{"compound": "CrFe3Sb4 (chromium iron antimonide)", "space_group": "P-3m1, trigonal", "system": "Bi replacing Sb (Bi_Sb) (next to 3 Cr and 3 Fe), 1 in 16", "method": "TM", "density of states N(E) averaged over approximately EF ± 0.4 eV [states/eV per atom]": 0.831, "spin polarization around the Fermi energy [%]": -24.32, "total spin moment per cell [μ_B]": 35.02, "largest single-site spin moment (m_max) [μ_B]": 3.057}
{"compound": "Mn3Co intermetallic", "space_group": "Fm-3m, cubic", "system": "(1 1 0) facet, 6.0 Å film", "method": "hybrid DFT (HSE06)", "net magnetization [μ_B/atom]": 3.53}
{"compound": "NiCu3 intermetallic", "space_group": "I4/mmm, tetragonal", "system": "(1 0 0) facet, 7.1 Å film", "method": "r²SCAN+rVV10", "remark": "doubtful: it includes the strain energy of another functional's geometry", "γ_surf [J/m²]": 2.28}
{"compound": "Ba2Sr2PbTe5 (barium strontium lead telluride)", "space_group": "Amm2, orthorhombic", "method": "DFT (r2SCAN)", "atomic volume [Å³/atom]": 39.8}
{"compound": "Pd2Te", "space_group": "I4/mmm", "method": "DFT (PBEsol)", "density of states N(E) averaged over approximately EF ± 0.2 eV [states/eV per atom]": 0.465, "⟨vF⟩ [10⁵ m/s]": 7.771}
{"compound": "(1 0 0) CdGaNO surface", "space_group": "Pca2_1, orthorhombic", "system": "11.6 Å film", "method": "HISS", "electron affinity χ [eV]": 3.93}
{"compound": "Hf4ZrSe10", "space_group": "C2/m", "method": "TM", "remark": "doubtful", "me* [m_e]": 0.48}
{"compound": "B8N3P4As", "space_group": "Pmm2", "system": "Al substituting for B (site 1 of 6), 1 in 32", "method": "hybrid DFT (HSE06)", "calculated widest band gap in the vicinity of the Fermi level [eV]": 0.598, "calculated E_LUMO − E_HOMO [eV]": 0.598}
{"compound": "RbNa2SbO4", "space_group": "I-42m", "system": "(100) surface, 8.9 Å film", "method": "MACE-MPA-0 (machine-learned potential)", "γ_surf [J/m²]": 0.51}
{"compound": "Ba4As2ClI", "space_group": "P2/m, monoclinic", "method": "DFT (r2SCAN)", "calculated widest band gap in the vicinity of the Fermi level [eV]": 1.373, "calculated E_LUMO − E_HOMO [eV]": 1.373}
{"compound": "GeBi2Se4", "space_group": "R3m", "method": "DFT-LDA", "formation energy [eV/atom]": -0.30}
{"compound": "LiH3O2", "space_group": "C2/m, monoclinic", "method": "HSE06+D3", "mean nearest-neighbour (NN) separation for oxygen [Å]": 0.985}
{"compound": "Au2Ag8Zn intermetallic", "space_group": "C2/m, monoclinic", "system": "(0 0 1) facet, 12.3 Å film", "method": "hybrid DFT (HSE06)", "density of states N(E) averaged over approximately EF ± 0.2 eV [states/eV per atom]": 0.234}
{"compound": "MnFe2PtNi2", "space_group": "P4mm", "system": "(110) surface, 7.4 Å film", "method": "N12", "remark": "not the ground state", "density of states N(E) averaged over approximately EF ± 0.2 eV [states/eV per atom]": 0.958, "spin polarization around the Fermi energy [%]": -58.13, "largest single-site spin moment (m_max) [μ_B]": 3.859}
{"compound": "Na3Li2RuO4 (sodium lithium ruthenium oxide)", "space_group": "C2, monoclinic", "method": "DFT (r2SCAN)", "remark": "doubtful: the cell and its end members may not have kept one structure", "enthalpy of mixing ΔH_mix from the C2/m end members Li5RuO4 and Na5RuO4 [meV atom⁻¹]": 61.72}
{"compound": "Ca2Ir2Ni intermetallic", "space_group": "Immm, orthorhombic", "system": "(1 0 0) facet, 8.7 Å film", "method": "v2-sregTM", "remark": "doubtful", "density of states N(E) averaged over approximately EF ± 0.2 eV [states/eV per atom]": 0.858}